scalar-relativistic ωB97M-V predicts that a neutral Ta atom interacting with a second neutral Ta atom in vacuum (most stable electronic state found within the spin-unrestricted approach) (remark: unlike r2SCAN's) has a net number of unpaired spins (0.45 Å apart) of 4, a net number of unpaired spins (1.8 Å apart) of 2 and a net number of unpaired spins (2 Å apart) of 2.

LAK on r2SCAN geometries predicts that the metal atom (of those within 4 Å) whose 1s level changes most at interstitial H (charge +1) in amorphous Ga-Zn oxide (Ga:Zn = 5:1) (remark: such values missed their lab check; a learned potential made the glass; some sites include a lasting rearrangement of the glass) has a size of the quadrupole coupling C_Q of ⁷¹Ga (highest of 4 sites where that is Ga) of 20.5 MHz and a scatter (1σ) of the size of the quadrupole coupling C_Q of ⁷¹Ga (over 4 sites where that is Ga) of 4.3 MHz.

DFT-r2SCAN gives S solute at the Σ9(114)[1-10] STGB in fcc Rh (one segregated atom for every 1.23 nm² of boundary) (remark: not checked against measurements; the host has moments that may be an artifact; the fracture surfaces are metastable) a free-surface segregation energy from a substitutional site in bulk Rh (negative if bound) (solute left where the cleavage finds it) of -2.90 eV.

RPBE-D3//r2SCAN+rVV10 predicts that SiH2Cl2 on the (0001) face of hydroxylated hexagonal La2O3 with 10.0 OH/nm² (not dissociated, surface concentration 0.83E14 cm-2) (remark: not checked against measurements; partly dissociated, with a bond stretched by over 18%; one of several forms of this termination; the surface is metastable, as it has a lower form; at best metastable, as a reacted form is lower in r2SCAN+rVV10; a bond of the surface opens) has an adsorption energy (negative if bound) of -1.75 eV.